Computed values

As7In32P24Ru (P1), (110) surface plane
functional: r2SCAN
E_surf: 0.7 J m-2

Nb2O6RbSr (P4/mmm), (001) surface plane
functional: r2SCAN+rVV10
E_surf: 1.3 J m-2

CdLa2Pd3 (Pnma), (210) surface plane
functional: r2SCAN
E_surf: 1.0 J m-2

MnNi3ScZr (R3m), (12-32) surface plane
functional: r2SCAN
E_surf: 2.0 J m-2

Ge5O24TiZn12 (P1), (10-2) surface plane
functional: r2SCAN
E_surf: 1.1 J m-2

CrN2Ti (R-3m), (10-17) surface plane
functional: r2SCAN+rVV10
E_surf: 2.2 J m-2

Ag3NdTe3 (R-3), (11-23) surface plane
functional: r2SCAN+rVV10
E_surf: 0.4 J m-2

CsCl-type RuTi, (221) surface plane
functional: r2SCAN
E_surf: 3.1 J m-2

Ag8PdGa7O16 (C2/m), (201) surface
functional: r2SCAN
remark: may be polar
E_surf: 1.0 J m-2

Eu2Pr (I4/mmm), (105) surface plane
functional: r2SCAN
E_surf: 0.6 J m-2

Al2BiSb (I-42d), (116) surface plane
functional: r2SCAN+rVV10
E_surf: 0.8 J m-2

LaSc3Se6 (P21/m), (10-2) surface plane
functional: r2SCAN+rVV10
E_surf: 0.8 J m-2

A15 V3Pd (Pm-3n), (321) surface
functional: r2SCAN
E_surf: 2.5 J m-2

Bi6FeNb3O18 (P1), (001) surface plane
functional: r2SCAN
remark: may be polar
E_surf: 0.7 J m-2

Ba8O48Pt8Te7W (P312), (0001) surface plane
functional: r2SCAN
E_surf: 0.9 J m-2

CuO4Y2 (Cmce), (311) surface plane
functional: r2SCAN
remark: may be polar
E_surf: 1.4 J m-2